With r2SCAN + spin-orbit coupling, we obtain for electrons in the conduction band of Ga2TeSe2 in Cc, #9 a peak relaxation-time-normalized power factor at room temperature with S at least 100 μV K⁻¹ in absolute value of 5.1 ×10¹⁰ W/(m K² s).
With r2SCAN meta-GGA, we obtain for SrPdCr2O8 in P-3, #147 (remark: has imaginary modes; without LO-TO splitting) a highest-frequency Γ mode without LO–TO splitting of 971 1/cm.
Calculations on AlCrS3 in Pnma, #62 (300 K) with r2SCAN meta-GGA yield a lattice contribution to the thermal conductivity along a within one grain of size 100 nm of 3.8 W/m-K, a single-grain lattice thermal conductivity κl (b axis, 100 nm grain) of 25 W/m-K and a lattice thermal conductivity along the c axis within a single 100 nm grain of 4.3 W/m-K.
Calculations on BaCaAl4O8 in Imm2, #44 with r2SCAN meta-GGA yield a highest thickness-shear piezoelectric coupling K² of 6.1 %, a maximum effective transverse piezoelectric stress constant of a clamped thin film of 0.63 C m⁻² and a maximum energy harvesting figure of merit of 4.1 GPa.
With r2SCAN meta-GGA, we obtain for spinel lithium tetrachlorozincate a first-neighbor distance r(Zn–Cl) of 2.29 angstrom and a first-neighbor distance r(Li–Cl) of 2.55 angstrom.
Calculations on M-dysprosium tantalate with r2SCAN meta-GGA yield a phonon contribution to the Helmholtz free energy (T = 50 K) of 67 meV/atom, a phonon contribution to the Helmholtz free energy (T = 100 K) of 65 meV/atom, a phonon contribution to the Helmholtz free energy (T = 200 K) of 56 meV/atom, a phonon contribution to the Helmholtz free energy (T = 298 K) of 38 meV/atom, a phonon contribution to the Helmholtz free energy (T = 600 K) of -50 meV/atom and a phonon contribution to the Helmholtz free energy (T = 1000 K) of -222 meV/atom.
With r2SCAN meta-GGA, we obtain for Pr3Ni4Ge4 in Immm a temperature coefficient of resistance (TCR) at room temperature of 0.35 % per K, a 77 K resistivity of 9.7 μΩ-cm, a ρ_wire (8 nm, 300 K, best of three axes) of 47 μΩ-cm, a current-weighted carrier mean free path ℓ (300 K) of 3.2 nm, a Drude momentum relaxation time at room temperature of 6.9 fs and an electronic contribution to the thermal conductivity at room temperature (Wiedemann–Franz law) of 14 W/m-K.
Calculations on Zn2V3O8 in P1 with r2SCAN+U and HSE06 yield a clamped-ion dielectric permittivity ε(∞) of 4.84, an ionic contribution to the dielectric constant of 19.3, a n of 2.20, an optical anisotropy Δn of 0.386, a sub-bandgap reflectance of 0.141 and an αe of 18.9 Å³ per formula unit.
Calculations on Na2Ge3P3 in C2/m, #12 with r2SCAN meta-GGA yield a one-dimensional rms displacement of Na atoms at 0 K of 0.081 angstrom, a one-dimensional rms displacement of Ge atoms at 0 K of 0.044 angstrom and a one-dimensional rms displacement of P atoms at 0 K of 0.052 angstrom.
Calculations on spodumene (LiAlSi2O6) with r2SCAN meta-GGA yield a one-dimensional rms displacement of Li atoms at 0 K of 0.096 angstrom, a one-dimensional rms displacement of Al atoms at 0 K of 0.043 angstrom, a one-dimensional rms displacement of Si atoms at 0 K of 0.039 angstrom and a one-dimensional rms displacement of O atoms at 0 K of 0.054 angstrom.
Calculations on sulvanite Cu3NbS4 in P-43m with r2SCAN meta-GGA yield an average on-site force constant of Cu of 76 N/m, an average on-site force constant of Nb of 428 N/m and an average on-site force constant of S of 157 N/m.
With r2SCAN meta-GGA, we obtain for Pr2SiO4Te in Pbcm, #57 (300 K) a lattice contribution to the thermal conductivity along a within one grain of size 100 nm of 2.3 W/m-K, a single-grain lattice thermal conductivity κl (b axis, 100 nm grain) of 2.4 W/m-K and a lattice thermal conductivity along the c axis within a single 100 nm grain of 1.8 W/m-K.
Calculations on In2CrS4 in Imma (at 300 K) with r2SCAN meta-GGA yield a lattice contribution to the thermal conductivity along a within one grain of size 100 nm of 2.6 W/m-K, a single-grain lattice thermal conductivity κl (b axis, 100 nm grain) of 2.8 W/m-K and a lattice thermal conductivity along the c axis within a single 100 nm grain of 2.0 W/m-K.
With HSE06 + spin-orbit coupling, we obtain for CdZn4Te4S in Imm2, #44 a S_undoped(900 K) of -604 μV K⁻¹.
With r2SCAN meta-GGA, we obtain for CuInAl4Se8 in C2, #5 a u_rms(Al) along a at 298 K of 0.106 angstrom, an Al rms displacement from equilibrium along b, ⟨u_b²⟩^(1/2), at 298 K of 0.100 angstrom, a root-mean-square displacement of aluminum along the c axis at 298 K of 0.103 angstrom, a u_rms(Se) along a at 298 K of 0.106 angstrom, a Se rms displacement from equilibrium along b, ⟨u_b²⟩^(1/2), at 298 K of 0.105 angstrom and a root-mean-square displacement of selenium along the c axis at 298 K of 0.103 angstrom.
Calculations on electrons in the conduction band of elpasolite Rb2NaAlF6 in Fm-3m, #225 with r2SCAN + spin-orbit coupling yield a largest ratio of power factor to scattering time at room temperature of 2.9 ×10¹⁰ W/(m K² s), a largest ratio of power factor to scattering time at 600 K of 8.2 ×10¹⁰ W/(m K² s) and a largest ratio of power factor to scattering time at 900 K of 15 ×10¹⁰ W/(m K² s).